Computed values

CsCl-type CaHg / PBE / density of states within about 0.2 eV of the Fermi level: 0.596 states/eV per atom / mean Fermi velocity: 7.556 10⁵ m/s / shear modulus (Hill average): 20.05 GPa / Young's modulus (Hill average): 50.77 GPa / elastic constant C11: 54.45 GPa / elastic constant C12: 27.09 GPa
Na6CS (space group #187) / RPBE / density of states within about 0.2 eV of the Fermi level: 0.207 states/eV per atom
PdNiGe4 (space group #166) / LDA / density of states within about 0.2 eV of the Fermi level: 0.393 states/eV per atom
VWSe4, 2D sheet, biaxial strain ε_∥ = +4% / vdW-DF-cx / density of states within about 0.2 eV of the Fermi level: 0.566 states/eV per atom / spin polarisation near the Fermi level: -9.13 % / largest spin moment on one atom: 0.304 μB
CoPt3GeSi3 (space group #6), uniaxial ε_[100] = +1.5%, ε_⊥ = 0 / revPBE / density of states within about 0.2 eV of the Fermi level: 0.305 states/eV per atom
CsCl-type CuTi / PBE / density of states within about 0.2 eV of the Fermi level: 1.923 states/eV per atom / mean Fermi velocity: 1.930 10⁵ m/s
Hf4CN3 (space group #166), uniaxially strained by +1% along [0001] / PBE / density of states within about 0.2 eV of the Fermi level: 0.270 states/eV per atom
Cr2Ga (space group #139) / LDA / density of states within about 0.2 eV of the Fermi level: 0.867 states/eV per atom / mean Fermi velocity: 2.711 10⁵ m/s
LiAuCl2 (space group #38) / PBEsol / density of states within about 0.2 eV of the Fermi level: 0.162 states/eV per atom / mean Fermi velocity: 5.650 10⁵ m/s
TiSeTe (space group #156) / r2SCAN / density of states within about 0.2 eV of the Fermi level: 0.355 states/eV per atom
PbGe (space group #216), uniaxially strained by +0.8% along [111] / PBEsol / density of states within about 0.2 eV of the Fermi level: 0.164 states/eV per atom / mean Fermi velocity: 8.171 10⁵ m/s / energy relative to the unstrained cell: 0.412 meV/atom / uniaxial stress, positive in tension: 0.585 GPa
AgCu2Bi (space group #216), constrained to the AgCu2Sn lattice / PBE / density of states within about 0.2 eV of the Fermi level: 0.334 states/eV per atom / mean Fermi velocity: 7.563 10⁵ m/s
delta-tungsten mononitride (space group #187), uniaxially strained by +0.8% along [1-100] / LDA / density of states within about 0.2 eV of the Fermi level: 0.480 states/eV per atom / mean Fermi velocity: 7.402 10⁵ m/s / energy relative to the unstrained cell: 1.141 meV/atom / uniaxial stress, positive in tension: 4.567 GPa
K2TaNbS6 (space group P4/m), at 6 GPa / AM05 / density of states within about 0.2 eV of the Fermi level: 0.253 states/eV per atom
ZrTiV2N4 (space group P2/m) / LDA (remark: doubtful) / density of states within about 0.2 eV of the Fermi level: 0.495 states/eV per atom
In2Ag3Bi2 (space group C2/m), on the lattice of In2Ag3Sn2 / r2SCAN / density of states within about 0.2 eV of the Fermi level: 0.334 states/eV per atom
ZrTi4N5 (space group #71) / r2SCAN / density of states within about 0.2 eV of the Fermi level: 0.416 states/eV per atom
RuRhNi (space group #156), constrained to the RuCoNi lattice / PBE / density of states within about 0.2 eV of the Fermi level: 1.381 states/eV per atom / mean Fermi velocity: 3.603 10⁵ m/s / Drude plasma energy (mean over directions): 7.325 eV / Drude plasma energy (in the basal plane): 7.740 eV / Drude plasma energy (along c): 6.415 eV / resistivity times mean free path, ρλ (mean over directions): 4.439 10⁻¹⁶ Ω m²
Sr2TaSnO6 (space group #123) / PW91 (remark: doubtful) / density of states within about 0.2 eV of the Fermi level: 0.117 states/eV per atom
PtNiAl3 (space group #156) / r2SCAN / density of states within about 0.2 eV of the Fermi level: 0.193 states/eV per atom
Hf2TaC3 (space group #139) / PBE / density of states within about 0.2 eV of the Fermi level: 0.220 states/eV per atom / shear modulus (Hill average): 205.8 GPa / Young's modulus (Hill average): 491.7 GPa / elastic constant C11: 531.7 GPa / elastic constant C12: 157.2 GPa / elastic constant C13: 111.5 GPa
CuNiO2 (space group #115) / TPSS / density of states within about 0.2 eV of the Fermi level: 0.612 states/eV per atom
CrNbSe4, 2D sheet, biaxial strain ε_∥ = -1.2% / PBEsol / density of states within about 0.2 eV of the Fermi level: 0.453 states/eV per atom / spin polarisation near the Fermi level: 6.78 % / largest spin moment on one atom: 2.207 μB / energy relative to the unstrained cell: 2.934 meV/atom / mean in-plane stress, positive in tension: -1.029 N/m
Ni3ZnN (space group #221) / SCAN / density of states within about 0.2 eV of the Fermi level: 0.561 states/eV per atom